We ran DFT-r2SCAN on Ga₃AlO₆ [R-3] and found that its average static dielectric constant is 12.6, its average polar optical phonon (POP) energy is 85 meV and its average phonon energy is 52 meV. When VBr₃ [P-1] (T/K = 600) is calculated with r2SCAN+U+rVV10, the frequency at which the normalised accumulated lattice thermal conductivity reaches 50% is 37 1/cm and the frequency at which the normalised accumulated lattice thermal conductivity reaches 90% is 101 1/cm. When MgMnO(PO₄) [Cc] is calculated with r2SCAN+U and HSE06, the highest LO frequency of the IR-active modes is 1150 1/cm. When AgInSiSe₄ [I-4] (T/K = 300) is calculated with r2SCAN+rVV10, the frequency at which the normalised accumulated lattice thermal conductivity reaches 50% is 23 1/cm and the frequency at which the normalised accumulated lattice thermal conductivity reaches 90% is 60 1/cm. When hexagonal ZnIn₂S₄ [P-3m1] is calculated with r2SCAN+rVV10 (remark: without LO-TO splitting), the maximum zone-center phonon frequency (no LO-TO splitting) is 397 1/cm. When paraelectric LiTaO₃ is calculated with DFT-r2SCAN, the formation energy is -2.93 eV per atom. Experimentally, LiTaO3 (hexagonal, R3c) has a formation enthalpy of -1419.2 kJ/mol (298 K). When InSe₂O₅F [C222₁] (T/K = 300) is calculated with DFT-r2SCAN, the frequency at 50% cumulative lattice thermal conductivity for 100 nm grains is 41 1/cm and the frequency at 90% cumulative lattice thermal conductivity for 100 nm grains is 114 1/cm. When Ca₂Cr₃O₈ [P-1] (T/K = 600) is calculated with r2SCAN+U, the lattice contribution to the thermal conductivity parallel to a is 5.5 W/m-K, the κ_L along b is 5.1 W/m-K and the c-axis lattice thermal conductivity is 4.3 W/m-K.